ZnInGaO4 (indium gallium zinc oxide) (space group R3m), Fe(In) by r²SCAN (remark: this charge state isn't settled) -> minimum Fe–O interatomic distance in charge state +2 1.90 Å, Fe dopant offset from the lattice site at q = +2 0.01 Å, minimum Fe–O interatomic distance in charge state +1 1.90 Å, Fe dopant offset from the lattice site at q = +1 0.02 Å, minimum Fe–O interatomic distance in charge state 0 2.04 Å, Fe dopant offset from the lattice site at q = 0 0.03 Å
amorphous HfO2 layer between (001)-oriented Ti3AlC electrodes, O atom (bonded to 1 Si at 1.65 Å and 2 Hf at 2.04 to 2.15 Å; bonded to the added Si; 4.6 Å into the amorphous HfO2 from the electrode's outer plane) at Si on Hf's site (3.2 Å into the amorphous HfO2 from the electrode's outer plane) in a stack by LAK ΔSCF on r2SCAN geometries (remark: atoms' shifts narrowly missed their lab check; one small model of the interface; the stack's own moments are left out; the shift's zero is unsure by a few tenths of an eV) -> O 1s binding energy shift with respect to the average in defect-free amorphous HfO2 at 3–5.5 Å from the metal 1.24 eV
amorphous Ga-Zn-O with Ga:Zn = 1:1, Zn atom (bonded to 4 O at 1.92 to 2.05 Å) (the higher in coupling of 2 such), undefected host, quenched structure no. 1 by LAK on r2SCAN geometries (remark: such values missed their lab check; a learned potential made the glass) -> C_Q(⁶⁷Zn) 14.8 MHz
pristine bixbyite-type In2O3(111), C atom (in C5H7O2; bonded to H and 2 C) of reacted acetylacetone (enol) (split into C5H7O2 (on In) and H (on O)), adsorbate coverage of 0.56 per nm² by r2SCAN ΔSCF on r2SCAN+rVV10 geometries (remark: other products may be lower) -> C 1s BE (vs. E_vac of the adsorbate-free surface, one-point calibration to experiment) 289.55 eV
aqueous Si(OH)F2-OSiH3 + HF2⁻ reaction (Si–O cleavage, SiO2 cluster model), 2 extra explicit H2O, [etchant] = 1 M, associative pathway by ωB97M-V/SMD//B3LYP-D4 (remark: this method missed its lab check) -> Gibbs free energy of the third intermediate (adduct) relative to the separated reactants at 25 °C -5.4 kJ mol⁻¹, Gibbs free energy of the fourth transition state (Si-O bond cleavage) relative to the separated reactants at 25 °C -0.9 kJ mol⁻¹, relative Gibbs energy of the post-reaction complex (25 °C, separated reactants as zero) -18.6 kJ mol⁻¹
methyl-functionalized amorphous SiO2 (model of SiOCH) with 2.8 Si-CH3/nm² and 1.4 OH/nm², reaction O-H* + MoCl5 → O-MoCl4* + HCl at a full inhibitor layer of bis(dimethylamino)dimethylsilane (bound by SiMe2(NMe2)2 + H* → SiC4H12N* + C2H7N; 0.7 per nm²), at a gas pressure of 10 Pa, in a 1.45 nm² simulation cell by transition-state theory on optB88-vdW//r2SCAN+rVV10 (remark: not checked against measurements; its electronic state is in doubt; one patch of a glass that a learned potential made; the adsorbed precursor is ionized, so this holds only at about one per cell; the slab may have a lower form; with estimated vibrations) -> log10 of the net turnover frequency in s⁻¹ at 250 °C, neglecting competing reactions -13.6, log10 of the net turnover frequency in s⁻¹ at 400 °C, neglecting competing reactions -10.8, log10 of the net turnover frequency in s⁻¹ at 550 °C, neglecting competing reactions -8.9
a free-standing (100) film of 8 cation layers cut from anatase (I41/amd) TiO2, 2×1 cell, with 4 H2O taken up on each face per 72 Å² cell by r2SCAN+rVV10 (remark: not checked against measurements) -> cation interlayer relaxation Δd_1,2 vs. bulk (counted from the surface inward, top and bottom averaged) -3.0 %, cation interlayer relaxation Δd_2,3 vs. bulk (counted from the surface inward, top and bottom averaged) 2.5 %, cation interlayer relaxation Δd_3,4 vs. bulk (counted from the surface inward, top and bottom averaged) -1.2 %, cation interlayer relaxation Δd_4,5 vs. bulk (counted from the surface inward, top and bottom averaged) 1.3 %
elementary step SiH2I2* + * → SiHI2* + H* on Mo3Si(110) with Si termination by r2SCAN+rVV10//rev-vdW-DF2 (remark: not checked against measurements) -> surface reaction energy ΔE, each adsorbate in its own cell -0.08 eV